Simulation summary

DFT-r2SCAN gives a (110) surface slab of Y₂PtIn (thickness: approx. 10 Å, indexing: ordered cell) an electronic density of states near the Fermi level (within about 0.2 eV) of 0.609 states/eV per atom.
DFT-HSE06 gives a (101) slab of Zr₄AuAg (space group P4/mmm) (12.5-Å-thick slab) an electronic density of states near the Fermi level (within about 0.2 eV) of 0.574 states/eV per atom.
DFT-PBEsol predicts that a (010) slab of ScNb₂O₆ (space group P2₁/c) (4.8-Å-thick slab) has an electronic density of states near the Fermi level (within about 0.2 eV) of 0.397 states/eV per atom.
DFT-r2SCAN gives the (010) surface of ZrCoGe (space group Pnma) (9.7 Å film) an electronic density of states near the Fermi level (within about 0.2 eV) of 0.787 states/eV per atom.
DFT-HSE06 gives Mg₄La₂AuAg (space group Amm2) an electronic density of states near the Fermi level (within about 0.2 eV) of 0.515 states/eV per atom.
DFT-HSE06 predicts that a (100) slab of In₄SbTe₃ (space group I4/mmm) (9.2-Å-thick slab) (remark: doubtful) has an electronic density of states near the Fermi level (within about 0.2 eV) of 0.318 states/eV per atom.
DFT-PBEsol gives a (111) slab of Fe₃Sn (space group Pm3̄m) (8.6-Å-thick slab) (remark: doubtful) an electronic density of states near the Fermi level (within about 0.2 eV) of 0.733 states/eV per atom and a spin polarization ratio near the Fermi energy of -28.73 %.
DFT-r2SCAN predicts that the (110) surface of Co4Pt (space group I4/m) (8.0 Å film) has an electronic density of states near the Fermi level (within about 0.2 eV) of 0.836 states/eV per atom, a spin polarization ratio near the Fermi energy of -67.57 % and a maximum site-projected spin moment of 2.157 μ_B.